Q: What does LAK ΔSCF on r²SCAN geometries give for an O atom (neighbours Ga at 1.87 Å (which has 5 O), Zn at 1.91 Å (4 O), In at 2.10 Å (5 O); 2.56 Å from the defect) at interstitial H (charge -1; as H on metal; nearest metals Zn at 1.6 Å, In at 2.0 Å, Zn at 2.5 Å, Zn at 2.5 Å and Ga at 3.0 Å) in glassy InGaZnO4 (remark: not checked against measurements; a learned potential made the glass; usually not the lowest form at this charge; without the cell's charged background, about 0.2 eV higher per unit of positive charge)?
A: The core-level O 1s binding-energy shift (relative to its element's mean in the defect-free film) is -0.47 eV.

Task: estimate the r²SCAN ΔSCF result for an O atom (bonded to 4 Al at 1.82 to 2.14 Å; 4.6 Å from the defect's centre; 4.0 Å into the amorphous Al2O3 from the electrode's outer plane) at an O vacancy (1.9 Å into the amorphous Al2O3 from the electrode's outer plane) in a stack of TiN(001)/a-Al2O3/TiN(001) stack with 5.2 extra O atoms per nm² (remark: atoms' shifts narrowly missed their lab check; one small model of the interface; the stack has a lower, rebuilt form; the shift's zero is unsure by a few tenths of an eV).
Answer: core-level O 1s binding-energy shift (relative to the mean line 3 to 5.5 Å from the metal in the amorphous Al2O3 without the defect) 0.85 eV

Task: estimate the PBEsol ΔSCF on r²SCAN geometries result for an O atom (bonded to 3 Hf at 2.06 to 2.07 Å; 4.1 Å into the amorphous HfO2 from the electrode's outer plane) in a stack of amorphous HfO2 between TiN(001) electrodes (remark: atoms' shifts narrowly missed their lab check; one small model of the interface; the stack has a lower, rebuilt form; the shift's zero is unsure by a few tenths of an eV).
Answer: core-level O 1s binding-energy shift (relative to the mean line 3 to 5.5 Å from the metal in the amorphous HfO2) -0.07 eV, initial-state part of the O 1s shift (relative to the mean line 3 to 5.5 Å from the metal in the amorphous HfO2) -0.06 eV and final-state (screening) part of the O 1s shift (relative to the mean line 3 to 5.5 Å from the metal in the amorphous HfO2) -0.01 eV

Task: estimate the r²SCAN ΔSCF on r²SCAN+rVV10 geometries result for an O atom (bonded to C and Hf; accepting an H bond from O; one of 4 alike) of intact adsorbed Hf(OMe)4 on Si(100)-2×1 surface saturated with H–Si–Si–OH dimers, all oriented the same way within a row (coverage 0.85 per nm²) (remark: not checked against measurements).
Answer: core-level O 1s binding-energy shift (relative to O bonded to C and Hf in gaseous Hf(OMe)4) -0.94 eV, initial-state part of the O 1s shift (relative to O bonded to C and Hf in gaseous Hf(OMe)4) 0.37 eV and final-state (screening) part of the O 1s shift (relative to O bonded to C and Hf in gaseous Hf(OMe)4) -1.31 eV

Q: What does LAK ΔSCF on r²SCAN geometries give for an O atom (bonded to 3 Al at 1.81 to 1.82 Å; 3.7 Å into the amorphous Al2O3 from the electrode's outer plane) in a stack of amorphous Al2O3 between TaN(001) electrodes with 4.8 more O per nm² (remark: atoms' shifts narrowly missed their lab check; one small model of the interface; the stack has a lower, rebuilt form; the shift's zero is unsure by a few tenths of an eV)?
A: The core-level O 1s binding-energy shift (relative to the mean line 3 to 5.5 Å from the metal in the amorphous Al2O3) is 0.46 eV.

Q: What does r²SCAN ΔSCF give for interstitial B in alpha-quartz SiO2 (P3221) (charge -1, atom: O with 1 B at 1.31 Å and 1 Si at 1.78 Å, part of the defect) (remark: such values missed their lab check)?
A: The core-level O 1s binding-energy shift (relative to the perfect crystal) is -2.40 eV, the initial-state part of the O 1s shift (relative to the perfect crystal) is -1.76 eV and the final-state (screening) part of the O 1s shift (relative to the perfect crystal) is -0.64 eV.

Task: estimate the r²SCAN ΔSCF result for an O atom (neighbours Zn at 1.93 Å (which has 5 O), Zn at 1.98 Å (4 O), Zn at 2.01 Å (4 O), In at 2.25 Å (6 O)) in amorphous ternary oxide containing indium and zinc in a mole ratio of 1 to 1 (defect-free, quenched sample 3) (remark: not checked against measurements; a learned potential made the glass).
Answer: core-level O 1s binding-energy shift (relative to its element's mean in the defect-free film) -0.11 eV

Q: What does RPBE ΔSCF on r²SCAN+rVV10 geometries give for an O atom (in CH3O3S; bonded to S; accepting an H bond from O) of reacted MeSO3H (split into CH3O3S (on Mo) and H (on O)) on Mo(110), with half a layer of O in threefold hollows (2×1) (coverage 0.89 per nm²) (remark: not checked against measurements; other products may be lower)?
A: The core-level O 1s binding-energy shift (relative to O bonded to S in gaseous MeSO3H, after adding the adsorbate-free surface's work function) is -1.06 eV.

Task: estimate the HSE06 ΔSCF result for an O atom (bonded to 2 Si at 1.64 to 1.67 Å with an angle of 120°; 1.5 Å from the defect's centre; 0.2 Å into the Si from the interface) at a Si vacancy (charge -1; spin moment 1 μB; 1.0 Å into the Si from the interface) in a stack of SiO2/Si(110) interface (remark: atoms' shifts narrowly missed their lab check; one small model of the interface; the mean of any spin-split line).
Answer: core-level O 1s binding-energy shift (relative to the same atom without the defect) -0.33 eV

Q: What does r²SCAN ΔSCF give for an O atom (neighbours Zn at 1.87 Å (which has 4 O), In at 2.03 Å (5 O), In at 2.14 Å (6 O); 2.9 Å from the defect) at an O vacancy (charge +2; the missing O was bonded to 2 In and 1 Ga; nearest metals In at 2.2 Å, Ga at 2.5 Å, Zn at 3.2 Å, Zn at 3.3 Å and In at 3.3 Å) in amorphous In-Ga-Zn oxide (In:Ga:Zn = 5:1:6) (remark: not checked against measurements; a learned potential made the glass; includes a lasting rearrangement of the glass; without the cell's charged background, about 0.2 eV higher per unit of positive charge)?
A: The core-level O 1s binding-energy shift (relative to its element's mean in the defect-free film) is -0.08 eV.

Task: estimate the HSE06 ΔSCF result for an O atom (bonded to 3 Si at 1.75 to 1.82 Å; 4.5 Å from the defect's centre; 5.1 Å into the amorphous SiO2 from the interface) at an O vacancy (charge +2; 3.3 Å into the amorphous SiO2 from the interface) in a stack of orthorhombic Hf0.5Zr0.5O2(100) film on an amorphous SiO2 substrate (remark: atoms' shifts narrowly missed their lab check; one small model of the interface; the alloy is an ordered stand-in).
Answer: core-level O 1s binding-energy shift (relative to the same atom without the defect) 3.02 eV

Q: What does PBEsol ΔSCF on HSE06 geometries give for an O atom (bonded to 3 Al at 1.80 to 1.91 Å; 1.9 Å from the defect's centre; 5.2 Å into the amorphous Al2O3 from the interface) at an O vacancy with added 2 F (charge 0; 5.6 Å into the amorphous Al2O3 from the interface) in a stack of amorphous InGaZnO4 with an amorphous Al2O3 overlayer (remark: atoms' shifts narrowly missed their lab check; one small model of the interface; the band offset between the layers probably has the wrong sign)?
A: The core-level O 1s binding-energy shift (relative to the mean line inside the amorphous InGaZnO4 without the defect) is 1.12 eV, the initial-state part of the O 1s shift (relative to the mean line inside the amorphous InGaZnO4 without the defect) is -0.25 eV and the final-state (screening) part of the O 1s shift (relative to the mean line inside the amorphous InGaZnO4 without the defect) is 1.37 eV.

Task: estimate the PBEsol ΔSCF on r²SCAN geometries result for an oxygen interstitial next to a hydrogen interstitial in β-Si3N4 (P6_3/m) (charge +1, atom: O with 1 H at 0.98 Å and 1 N at 1.49 Å, part of the defect) (remark: such values missed their lab check; less sure, as charge may have moved towards the hole).
Answer: core-level O 1s binding-energy shift (relative to O on N's site at charge +1) 0.01 eV

Q: What does RPBE ΔSCF on r²SCAN+rVV10 geometries give for an O atom (in C2H2F3O2; bonded to H and C) of reacted CF3COOH (turned into C2H2F3O2 (with H from the slab, on Ru)) on Ru(0001) with one fcc-bound H atom per top-layer Ru atom (coverage 0.99 per nm²) (remark: not checked against measurements; other products may be lower)?
A: The core-level O 1s binding-energy shift (relative to O bonded to H and C in gaseous CF3COOH, after adding the adsorbate-free surface's work function) is -3.28 eV.

Q: What does r²SCAN ΔSCF on HSE06 geometries give for an O atom (bonded to 1 Si at 1.59 Å and 1 Hf at 2.01 Å with an angle of 142°; 1.3 Å from the defect's centre; 0.4 Å into the amorphous SiO2 from the interface) at an O vacancy (charge +2; 0.2 Å into the monoclinic HfO2 from the interface) in a stack of HfO2 (monoclinic, (001) orientation) on SiO2 (amorphous) (remark: atoms' shifts narrowly missed their lab check; one small model of the interface; includes a wider rearrangement of the stack; atoms move off their sites; the defect has rebonded away from its first site; not converged with the cell's size; includes this model's interface dipole)?
A: The core-level O 1s binding-energy shift (relative to the mean line inside the monoclinic HfO2 without the defect) is 0.90 eV.

Q: What does r²SCAN ΔSCF give for a hydrogen interstitial next to a hydrogen interstitial in ordered Hf0.5Zr0.5O2 (Pc) (polar orthorhombic phase, Hf and Zr in alternate (001) planes, charge 0, atom: O with 2 Hf at 2.14 to 2.32 Å and 2 Zr at 2.18 to 2.20 Å, 2.3 Å from the defect) (remark: such values missed their lab check)?
A: The core-level O 1s binding-energy shift (relative to the same site in the perfect crystal) is -0.17 eV, the core-level O 1s binding-energy shift (relative to the mean over O's sites in the perfect crystal) is 0.04 eV, the initial-state part of the O 1s shift (relative to the same site in the perfect crystal) is -0.14 eV and the final-state (screening) part of the O 1s shift (relative to the same site in the perfect crystal) is -0.03 eV.